Simulation summary

r²SCAN+rVV10 gives an unsaturated bond on a Si atom bonded to three O atoms, close to the interface of SiO2 on Si0.75Ge0.25(110) strained to match Si (4.3 Å into the amorphous SiO2 from interface 2, total charge 0, reaction: Si-H + H2O → Si-OH + H2) (remark: one path at one site in one model; may include a change elsewhere in the stack; not checked against measurements) a forward activation energy of 0.87 eV, a reverse energy barrier of 2.10 eV and a reaction energy ΔE_r (E_FS − E_IS) of -1.23 eV.
RPBE//r²SCAN+rVV10 predicts that the etch step (*N)2(*NH)Si(NH2) + HF(g) + H2O(g) → (*N)(*NH)SiF(NH2) + *NH + H2O(g) (HF breaking the Si-N back bond (to *N), with H2O as the proton's relay) on amorphous Si3N4 functionalized with NH2 (4.3/nm²) and NH (4.3/nm²) (initial coordination shell of the reacting Si: 4 N at 1.71, 1.71, 1.81 and 1.85 Å, scissile bond 1.81 Å, supercell area 1.16 nm²) (remark: not checked against measurements; a better way to the gas may need less; its edge-sharing tetrahedra may be unusually reactive; one patch of a glass that a learned potential made; one site of one small amorphous model; the surface is metastable, as it has a lower form) has an energy required to desorb the volatile reaction product of 0.12 eV.
ωB97M-V/C-PCM//B3LYP-D4 predicts that the reaction of NH2OH, via its O atom, with the SiO2 cluster model SiF3-OSiH3 that breaks the Si–O bond in aqueous solution (associative alternative to the lowest reaction path identified, at 1 M etchant with 3 more explicit waters) (remark: this method missed its lab check) has a ΔG‡ at 25 °C (maximum rise in G from the reactants or any prior minimum) of 53.1 kJ mol⁻¹.
DD-r²SCAN predicts that an Ag atom occupying a Zn lattice site (Ag_Zn) in zinc-blende SZn (overall spin moment 2 μB when the defect charge is +1, 1 μB when it is 0) (remark: such values missed their lab check) has a photon energy of vertical emission on electron capture at charge +1, if radiative of 3.52 eV and a vertical valence-band-to-defect transition energy, initial charge +1 of 0.41 eV.
r²SCAN+rVV10 predicts that hexafluoroacetylacetone (enol) adsorbed on GaN(0001), with NH2 on three in four of the top Ga atoms and NH3 on the rest (undissociated, 0.95 molecules/nm²) (remark: not checked against measurements; the slab has an unscreened polarization field; at best metastable, as a reacted form is lower in r2SCAN+rVV10) has an adsorption energy, defined as E(adsorbate/surface) − E(surface) − E(free adsorbate) of -0.74 eV.
optB88-vdW//rev-vdW-DF2 predicts that the elementary step CH3CH2OH* → CH2CH2OH* + H* on CH2CHCHCH2-covered Ru(0001) with 2.0 preadsorbed CH2CHCHCH2 per nm² (1.02 nm² of surface per periodic cell) (remark: not checked against measurements) has a reaction energy E_rxn, non-interacting separate adsorbates of -0.01 eV.
rev-vdW-DF2 gives cyclo[C(CH3)N(CH3)SiH2N(CH3)] adsorbed on Ni/Si-terminated NiSi(010) (axes b < a < c) an intramolecular C–C bond length of the adsorbed species of 1.51 Å, a r_max(C–N), adsorbate-internal bonds of 1.51 Å, a r_max(N–Si), adsorbate-internal bonds of 2.21 Å and a r_max(Si–H), adsorbate-internal bonds of 1.66 Å.
r²SCAN+rVV10 predicts that AlEt3 adsorbed on fluorinated rutile SnO2(110), with 4.7 terminal F and 4.7 bridging F per nm² (coverage 0.78 per nm², reacted: its Al on 2 F, rearranged, and in the adsorbate 1 Al-C bond opened and 1 C-C bond formed) (remark: electrons probably enter the slab's conduction band, so it's sensitive to the cell and method) has an adsorption energy contribution from nonlocal vdW correlation of -0.47 eV.
r²SCAN on r²SCAN+rVV10 geometries gives the adsorbed product of the step O-H* + O-Mg(C5H5)* → (O)2Mg* + CpH (earlier: MgCp2 binds at O-H and loses Cp as CpH) on α-Al2O3 (0001) (hydroxylated, bridging OH: 15.3 nm⁻²) (adsorbate coverage of 0.73 per nm²) (remark: the product may have lower forms) an adsorption-induced vacuum level shift ΔE_vac (relative to the surface without adsorbate) of 0.02 eV.
rev-vdW-DF2 predicts that the dissociation step *IrH(PF3)4 → *IrH(PF3)3 + *PF3 on P/Ir(111) with 5.0 P atoms per nm² already on the surface (1.61 nm² of surface per periodic cell) (remark: this method missed its lab check on clean surfaces' barriers; the surface itself rearranges; the layer rearranges into a higher form than its reference, and a lower one may exist) has an E_a,rev (from separately adsorbed products) of 2.10 eV.
r²SCAN+rVV10//rev-vdW-DF2 predicts that dissociation of adsorbed HI into H and I on the mixed Al/Ir-terminated (110) surface of IrAl at a precoverage of 4.9 I per nm² (1.02 nm² of surface per periodic cell) (remark: the same calculation in rev-vdW-DF2 missed its lab check on clean surfaces' barriers; any barrier to entering the layer is left out) has a transition-state energy relative to the gas-phase reactant of -0.44 eV.
LC-ωPBE-D3(BJ)/SMD//B3LYP-D4 gives the aqueous cleavage of the Si-Si bond of SiH3-SiH3 (a cluster model of silicon) by NH2O⁻ (3 further explicit waters, etchant at 1 mol/L, associative path) (remark: this method missed its lab check; no saddle was found, so a constrained structure stands in for it) a ΔG‡(TS1) vs. separated reactants (Si–O formation, 25 °C) of 27.1 kJ mol⁻¹.